DFT results

r²SCAN on HSE06 geometries run on o-HfO2 [Pca21], Ti_Hf-N_O pair, charge 0, spin 1/2, on the O site with 3 Hf at a mean 2.10 Å, about C1 symmetry, nucleus: O with 3 Hf at 2.02 to 2.16 Å, 2.69 Å from the atom with the most spin (remark: this charge is never the stable one; the electron may be partly the host's own; in a test radical the isotropic part was over 25% off the all-electron value) finished: Fermi contact hyperfine coupling a_iso of ¹⁷O = -14.1 MHz, ¹⁷O anisotropic hfi parameter (A∥ − a)/2 = -6.96 MHz
DD-PBE0 on HSE06 geometries run on cassiterite (SnO2), Os_Sn defect, charge +3, spin 1/2, about D2h symmetry, nucleus: O with 1 Os at 1.85 Å and 2 Sn at 2.26 to 2.27 Å, 1.85 Å from the atom with the most spin, mean of 2 alike finished: Fermi contact hyperfine coupling a_iso of ¹⁷O = 1.38 MHz, ¹⁷O anisotropic hfi parameter (A∥ − a)/2 = 2.40 MHz, quadrupolar coupling constant χ of oxygen-17 = -2.50 MHz, Voronoi atomic spin population ρ = -0.019 electrons
HSE06 run on cubic Y2O3 [Ia-3], Cu_Y defect, charge -1, spin 1/2, on the Y site with 6 O at a mean 2.28 Å, about C1 symmetry, nucleus: O with 1 Cu at 2.07 Å and 3 Y at 2.28 to 2.37 Å, 2.07 Å from the atom with the most spin, mean of 2 alike finished: Fermi contact hyperfine coupling a_iso of ¹⁷O = -32.9 MHz, ¹⁷O anisotropic hfi parameter (A∥ − a)/2 = -11.3 MHz, quadrupolar coupling constant χ of oxygen-17 = -3.26 MHz, nuclear quadrupole coupling asymmetry η = 0.26, Voronoi atomic spin population ρ = 0.064 electrons, s contribution to the site's PAW-sphere spin magnetisation = 0.004 electrons
HSE06 run on monoclinic ZrO2, Ca_Zr defect, charge -1, spin 1/2, about C1 symmetry, nucleus: O with 2 Zr at 2.12 to 2.22 Å and 1 Ca at 2.28 Å, with the most spin (remark: this charge is never the stable one) finished: Fermi contact hyperfine coupling a_iso of ¹⁷O = -40.5 MHz, ¹⁷O anisotropic hfi parameter (A∥ − a)/2 = -125 MHz, quadrupolar coupling constant χ of oxygen-17 = -15.3 MHz, nuclear quadrupole coupling asymmetry η = 0.12, Voronoi atomic spin population ρ = 0.859 electrons, s contribution to the site's PAW-sphere spin magnetisation = 0.011 electrons
r²SCAN on HSE06 geometries run on low quartz (SiO2), Ir_Si defect, charge -2, spin 1/2, about C1 symmetry, nucleus: O with 1 Si at 1.58 Å and 1 Ir at 1.98 Å, 1.98 Å from the atom with the most spin (remark: in a test radical the isotropic part was over 25% off the all-electron value) finished: Fermi contact hyperfine coupling a_iso of ¹⁷O = -14.6 MHz, ¹⁷O anisotropic hfi parameter (A∥ − a)/2 = -17.0 MHz
r²SCAN on HSE06 geometries run on sapphire (Al2O3), H_i-Ca_Al pair, charge +2, spin 1, about C1 symmetry, nucleus: O with 4 Al at 1.87 to 2.19 Å and 1 O at 2.15 Å, with the most spin (remark: in a test radical the isotropic part was over 25% off the all-electron value) finished: Fermi contact hyperfine coupling a_iso of ¹⁷O = -39.6 MHz, ¹⁷O anisotropic hfi parameter (A∥ − a)/2 = -39.5 MHz
DD-PBE0 on HSE06 geometries run on monoclinic Ga2O3, Se_O defect, charge +3, spin 1/2, on the O site with 3 Ga at a mean 1.91 Å, about C1 symmetry, nucleus: O with 1 Se at 1.78 Å and 2 Ga at 1.96 to 2.21 Å, 1.78 Å from the atom with the most spin (remark: this charge is never the stable one) finished: Fermi contact hyperfine coupling a_iso of ¹⁷O = -10.8 MHz, ¹⁷O anisotropic hfi parameter (A∥ − a)/2 = -15.1 MHz, quadrupolar coupling constant χ of oxygen-17 = -9.84 MHz, Voronoi atomic spin population ρ = 0.074 electrons
HSE06 run on ZrSiO4 [I41/amd], La on Zr's site next to N on O's site, charge +1, spin 1/2, about C1 symmetry, nucleus: O with 1 Si at 1.60 Å and 2 Zr at 2.12 to 2.50 Å, 2.28 Å from the atom with the most spin (remark: a lower, rearranged state exists) finished: Fermi contact hyperfine coupling a_iso of ¹⁷O = -27.5 MHz, ¹⁷O anisotropic hfi parameter (A∥ − a)/2 = -19.5 MHz, quadrupolar coupling constant χ of oxygen-17 = 3.53 MHz, nuclear quadrupole coupling asymmetry η = 0.54, Voronoi atomic spin population ρ = 0.110 electrons, s contribution to the site's PAW-sphere spin magnetisation = 0.004 electrons
r²SCAN on HSE06 geometries run on argutite (GeO2), Mn_Ge defect, charge 0, spin 3/2, about D2h symmetry, nucleus: O with 2 Ge at 1.87 to 1.91 Å and 1 Mn at 1.88 Å, 1.88 Å from the atom with the most spin, mean of 4 alike (remark: in a test radical the isotropic part was over 25% off the all-electron value) finished: Fermi contact hyperfine coupling a_iso of ¹⁷O = -1.16 MHz, ¹⁷O anisotropic hfi parameter (A∥ − a)/2 = -3.14 MHz
DD-PBE0 on HSE06 geometries run on MgO, Vac_O-Sc_Mg pair, charge 0, spin 1/2, about C2v symmetry, nucleus: O with 6 Mg at 2.09 to 2.13 Å, 3.61 Å from the atom with the most spin, mean of 4 alike finished: Fermi contact hyperfine coupling a_iso of ¹⁷O = -9.64 MHz, ¹⁷O anisotropic hfi parameter (A∥ − a)/2 = -1.21 MHz, quadrupolar coupling constant χ of oxygen-17 = -0.09 MHz, Voronoi atomic spin population ρ = 0.008 electrons
r²SCAN on HSE06 geometries run on ordered Hf0.5Zr0.5O2 [Pc], N_O-Al_Zr pair, polar orthorhombic phase, Hf and Zr in alternate (001) planes, charge -1, spin 1/2, on the O site with 1 Hf and 2 Zr at a mean 2.11 Å, about C1 symmetry, nucleus: O with 1 Al at 2.01 Å, 1 Zr at 2.01 Å and 1 Hf at 2.12 Å, 2.64 Å from the atom with the most spin (remark: in a test radical the isotropic part was over 25% off the all-electron value) finished: Fermi contact hyperfine coupling a_iso of ¹⁷O = -8.95 MHz, ¹⁷O anisotropic hfi parameter (A∥ − a)/2 = -4.67 MHz
HSE06 run on A-La2O3, Vac_O-Sr_La pair, charge 0, spin 1/2, on the O site with 6 La at a mean 2.73 Å, about Cs symmetry, nucleus: O with 4 La at 2.30 to 2.45 Å, 2.3 Å from the atom with the most spin finished: Fermi contact hyperfine coupling a_iso of ¹⁷O = -4.79 MHz, ¹⁷O anisotropic hfi parameter (A∥ − a)/2 = -0.71 MHz, quadrupolar coupling constant χ of oxygen-17 = -0.48 MHz, nuclear quadrupole coupling asymmetry η = 0.10, Voronoi atomic spin population ρ = 0.005 electrons, s contribution to the site's PAW-sphere spin magnetisation = 0.001 electrons
PBEsol on HSE06 geometries run on InGaZnO4 [P2/m], Vac_O defect, Ga and Zn ordered in rows, charge +1, spin 1/2, on the O site with 3 In and 1 Zn at a mean 2.12 Å, about Cs symmetry, nucleus: O with 1 Ga at 1.99 Å and 3 In at 2.18 to 2.23 Å, 2.18 Å from the atom with the most spin, mean of 2 alike (remark: this charge is never the stable one) finished: Fermi contact hyperfine coupling a_iso of ¹⁷O = -59.3 MHz, ¹⁷O anisotropic hfi parameter (A∥ − a)/2 = -6.81 MHz, quadrupolar coupling constant χ of oxygen-17 = -1.75 MHz, Voronoi atomic spin population ρ = 0.052 electrons
PBEsol on HSE06 geometries run on ZnO, Li_i-Ag_Zn pair, charge +1, spin 1/2, about Cs symmetry, nucleus: O with 4 Zn at 1.94 to 1.98 Å, 4.55 Å from the atom with the most spin finished: Fermi contact hyperfine coupling a_iso of ¹⁷O = -1.31 MHz, ¹⁷O anisotropic hfi parameter (A∥ − a)/2 = -2.91 MHz, quadrupolar coupling constant χ of oxygen-17 = 0.26 MHz, Voronoi atomic spin population ρ = 0.017 electrons
HSE06 run on zircon-type HfSiO4, Si_Hf-La_Hf pair, charge -2, spin 1/2, about C1 symmetry, nucleus: O with 2 Si at 1.64 to 1.71 Å and 1 La at 2.46 Å, 1.71 Å from the atom with the most spin finished: Fermi contact hyperfine coupling a_iso of ¹⁷O = -59.4 MHz, ¹⁷O anisotropic hfi parameter (A∥ − a)/2 = -5.92 MHz, quadrupolar coupling constant χ of oxygen-17 = -6.06 MHz, nuclear quadrupole coupling asymmetry η = 0.06, Voronoi atomic spin population ρ = 0.038 electrons, s contribution to the site's PAW-sphere spin magnetisation = 0.006 electrons
HSE06 run on tetragonal SrTiO3 [I4/mcm], Cr on Ti's site, charge -1, spin 3/2, about C1 symmetry, nucleus: O with 2 Ti at 1.89 to 2.03 Å and 3 Sr at 2.71 to 2.78 Å, 4.31 Å from the atom with the most spin, mean of 2 alike (remark: some of the distortion may be the host's own; its structure isn't quite that of the measured centre) finished: Fermi contact hyperfine coupling a_iso of ¹⁷O = -0.08 MHz, ¹⁷O anisotropic hfi parameter (A∥ − a)/2 = -0.23 MHz, quadrupolar coupling constant χ of oxygen-17 = -1.13 MHz, nuclear quadrupole coupling asymmetry η = 0.20, Voronoi atomic spin population ρ = 0.002 electrons, p-orbital spin population in the atom's PAW sphere = 0.001 electrons
DD-PBE0 on HSE06 geometries run on rutile (TiO2), substitutional vanadium impurity at the Ti site, charge 0, spin 1/2, about C2v symmetry, nucleus: O with 3 Ti at 1.93 to 2.00 Å, 5.45 Å from the atom with the most spin, mean of 4 alike (remark: its structure isn't quite that of the measured centre) finished: Fermi contact hyperfine coupling a_iso of ¹⁷O = -1.18 MHz, ¹⁷O anisotropic hfi parameter (A∥ − a)/2 = -0.03 MHz, Voronoi atomic spin population ρ = 0.000 electrons